DFT results

O₃ adsorbed on aminated monoclinic HfO₂ (001) with surface densities of 3.8 bridging NH₂ and 3.8 bridging OH per nm², coverage 0.95 per nm², reacted: split into O2H (with H from the surface, on Hf) and NOH2 (with NH2 from the surface, unbound), 1 O-O bond opened | rev-vdW-DF2//r2SCAN+rVV10 (remark: not checked against measurements; the surface is metastable, as it has a lower form; other products may be lower) | reactive adsorption energy from the gas (negative if exothermic): -1.36 eV
SF₆ adsorbate on TiN(111) capped with a saturated NH layer in place of the next N layer, coverage 1.08 per nm², reacted: split into SF4 (unbound) and 2 × F (on Ti), 2 S-F bonds opened | rev-vdW-DF2 (remark: not checked against measurements; an idealized termination; other products may be lower) | reactive adsorption energy from the gas (negative if exothermic): -3.09 eV
HCl on an amorphous InGaZnO₄ film surface with [OH] = 6.9 nm⁻², coverage 0.86 per nm², reacted: split into Cl (on In) and H (on O), 1 Cl-H bond opened | r2SCAN+rVV10 (remark: not checked against measurements; one small patch, and a learned potential made the glass; the surface is metastable, as it has a lower form; other products may be lower) | reactive adsorption energy from the gas (negative if exothermic): -1.65 eV
Co(CO)₃(NO) on Ru(0001) with every fcc hollow filled by H, coverage 0.99 per nm², reacted: CoC3HNO4 (with H from the surface, on H and Ru) | rev-vdW-DF2 (remark: not checked against measurements; other products may be lower) | reactive adsorption energy from the gas (negative if exothermic): -0.49 eV
H₂S adsorption complex on clean Ta(110), coverage 0.81 per nm², reacted: split into S (on Ta) and 2 × H (on Ta), 2 S-H bonds opened | RPBE (remark: the same calculation in r2SCAN+rVV10 missed its lab check; other products may be lower) | reactive adsorption energy from the gas (negative if exothermic): -4.91 eV
Hf(MeCp)2Me(OMe) adsorbed on Mo(110), with half a layer of O in threefold hollows (2×1), coverage 0.55 per nm², reacted: split into HfC13H17O (on Mo and O) and CH3 (on Mo), 1 Hf-C bond opened | rev-vdW-DF2 (remark: not checked against measurements; other products may be lower) | reactive adsorption energy from the gas (negative if exothermic): -2.09 eV
SiH₃(ads) on bare α-phase Al₂O₃(0001), coverage 0.73 per nm², reacted: split into SiH2 (on O) and H (on Al), 1 Si-H bond opened | r2SCAN+rVV10 (remark: not checked against measurements; other products may be lower) | reactive adsorption energy from the gas (negative if exothermic): -1.60 eV
NF₃ on amorphous Si₃N₄ bearing NH₂ and NH at 4.3 and 4.3 per nm², respectively, coverage 0.86 per nm², reacted: split into N2 (with N from the surface, unbound), 2 × F (on Si) and HF (with H from the surface, unbound), 3 F-N bonds opened | r2SCAN+rVV10 (remark: not checked against measurements; one small patch, and a learned potential made the glass; the surface is metastable, as it has a lower form; other products may be lower) | reactive adsorption energy from the gas (negative if exothermic): -8.42 eV
AsH3 adsorbed on bare β-Ga2O3(010), coverage 0.73 per nm², reacted: split into AsH2 (on Ga) and H (on O), 1 As-H bond opened | HSE06-D3//r2SCAN+rVV10 (remark: not checked against measurements; the surface is metastable, as it has a lower form; other products may be lower) | reactive adsorption energy from the gas (negative if exothermic): -2.50 eV
HCOOH adsorbed on bare Rh(111), coverage 1.01 per nm², reacted: split into CHO2 (on Rh) and H (on Rh), 1 C-H bond opened | vdW-DF2 (remark: the same calculation in r2SCAN+rVV10 missed its lab check; other products may be lower) | reactive adsorption energy from the gas (negative if exothermic): -0.51 eV
clean NiSi(010) with adsorbed SiH₂Cl₂, face indexed in Pnma with b the shortest axis, coverage 0.89 per nm², reacted: split into SiH2Cl (on Ni and Si) and Cl (on Si), 1 Si-Cl bond opened | vdW-DF2 (remark: not checked against measurements; the thin slab distorts; the surface is metastable, as it has a lower form; other products may be lower) | reactive adsorption energy from the gas (negative if exothermic): -1.08 eV
InCl₃ adsorbate on a clean TiSi₂(001) substrate (C54 phase), coverage 0.64 per nm², reacted: split into In (on Si) and 3 × Cl (on Ti), 3 In-Cl bonds opened | optB88-vdW (remark: not checked against measurements; the thin slab distorts; counts from the monomer, though the vapour can be largely dimers; the surface is metastable, as it has a lower form; other products may be lower) | reactive adsorption energy from the gas (negative if exothermic): -5.33 eV
O2 adsorbed on amorphous SiO2 with 2.1 OSiMe3 and 2.1 OH per nm², coverage 0.69 per nm², reacted: CH3O2 (with CH3 from the surface, on Si) | r2SCAN+rVV10 (remark: not checked against measurements; one small patch, and a learned potential made the glass; the surface is metastable, as it has a lower form; other products may be lower) | reactive adsorption energy from the gas (negative if exothermic): -1.73 eV
ClF₃ adsorbed on bare bixbyite-structured In₂O₃(111), coverage 0.56 per nm², reacted: split into F2Cl (on In and O) and F (on In), 1 Cl-F bond opened | RPBE-D3//r2SCAN+rVV10 (remark: not checked against measurements; other products may be lower) | reactive adsorption energy from the gas (negative if exothermic): -3.35 eV
BiPh3 adsorbed on bare Cu(111), coverage 0.67 per nm², reacted: split into BiC12H10 (on Cu) and C6H5 (on Cu), 1 Bi-C bond opened | r2SCAN+rVV10 (remark: this method missed its lab check; other products may be lower) | reactive adsorption energy from the gas (negative if exothermic): -2.73 eV
ZnEt2 adsorbed on bare rutile TiO2(110), coverage 0.87 per nm², reacted: split into ZnC2H5 (on O) and C2H5 (on Ti), 1 Zn-C bond opened | HSE06-D3//r2SCAN+rVV10 (remark: not checked against measurements; depends on the slab's thickness; other products may be lower) | reactive adsorption energy from the gas (negative if exothermic): -1.65 eV
B2H6 adsorbed on fluorinated wurtzite ZnO(10-10), with 11.9 F per nm², coverage 0.75 per nm², reacted: 1 of its B on 1 O, 1 of its H on 1 Zn, rearranged, and in the adsorbate 1 B-H bond opened, and in the surface 1 Zn-O bond opened and 1 Zn-O bond formed | r2SCAN+rVV10 (remark: not checked against measurements; the surface is metastable, as it has a lower form; other products may be lower) | reactive adsorption energy from the gas (negative if exothermic): -0.54 eV
benzaldehyde adsorbed on Si(100)-(2×1), with one OH and one H on each dimer, and every OH on the same side of the row, coverage 0.85 per nm², reacted: its O on 1 Si, 1 of its C on 1 Si, inserted into a surface bond, and in the surface 1 Si-Si bond opened | rev-vdW-DF2//r2SCAN+rVV10 (remark: not checked against measurements; other products may be lower) | reactive adsorption energy from the gas (negative if exothermic): -1.59 eV
HCl adsorption complex on clean W(110), coverage 0.88 per nm², reacted: split into Cl (on W) and H (on W), 1 Cl-H bond opened | rev-vdW-DF2 (remark: the same calculation in r2SCAN+rVV10 missed its lab check; other products may be lower) | reactive adsorption energy from the gas (negative if exothermic): -2.71 eV
AlMe3 adsorbed on bare Ge(111), with adatoms and rest atoms (2×2), coverage 0.60 per nm², reacted: split into AlC2H6 (on Ge) and CH3 (on Ge), 1 Al-C bond opened | r2SCAN+rVV10 (remark: this method missed its lab check; counts from the monomer, though the vapour can be largely dimers; other products may be lower) | reactive adsorption energy from the gas (negative if exothermic): -1.74 eV
O₃ on the bare Ta-terminated θ-TaN(0001) surface, coverage 1.12 per nm², reacted: split into 3 × O (on Ta), 2 O-O bonds opened | r2SCAN+rVV10 (remark: this method missed its lab check; the surface is metastable, as it has a lower form) | reactive adsorption energy from the gas (negative if exothermic): -19.12 eV
adsorbed CF₃ on clean CoSi₂(111) with a Si–Co–Si triple layer as the outermost layer, coverage 0.91 per nm², reacted: split into CF2 (on Co and Si) and F (on Si), 1 C-F bond opened | r2SCAN+rVV10 (remark: not checked against measurements; other products may be lower) | reactive adsorption energy from the gas (negative if exothermic): -3.33 eV
AsH3 adsorbed on bare RuAl(110), coverage 1.00 per nm², reacted: split into AsH (on Al and Ru) and 2 × H (on Ru), 2 As-H bonds opened | rev-vdW-DF2 (remark: the same calculation in r2SCAN+rVV10 missed its lab check; other products may be lower) | reactive adsorption energy from the gas (negative if exothermic): -3.27 eV
BuSH adsorbed on hydroxylated monoclinic ZrO2(-111), with 4.5 bridging OH per nm², coverage 0.75 per nm², reacted: split into C4H9S (on Zr) and H (on O), 1 S-H bond opened | HSE06-D3//r2SCAN+rVV10 (remark: not checked against measurements; other products may be lower) | reactive adsorption energy from the gas (negative if exothermic): -1.56 eV
EtOH adsorbed on bare bixbyite Y2O3(111), coverage 0.52 per nm², reacted: split into C2H5O (on Y) and H (on O), 1 O-H bond opened | HSE06-D3//r2SCAN+rVV10 (remark: other products may be lower) | reactive adsorption energy from the gas (negative if exothermic): -2.56 eV
acetic acid adsorbed on Si0.5Ge0.5(100)-(2×1), with one H on each dimer atom, coverage 0.82 per nm², reacted: C2H5O2 (with H from the surface, on Si) | r2SCAN+rVV10 (remark: not checked against measurements; one random arrangement of the alloy; other products may be lower) | reactive adsorption energy from the gas (negative if exothermic): -1.12 eV
AlMe2(OiPr) adsorbed on Ir(111), with a quarter layer of O in fcc hollows (2×2), coverage 0.98 per nm², reacted: split into AlC4H10O (on Ir and O) and CH3 (on O), 1 Al-C bond opened | rev-vdW-DF2 (remark: not checked against measurements; counts from the monomer, though the vapour can be largely dimers; other products may be lower) | reactive adsorption energy from the gas (negative if exothermic): -3.12 eV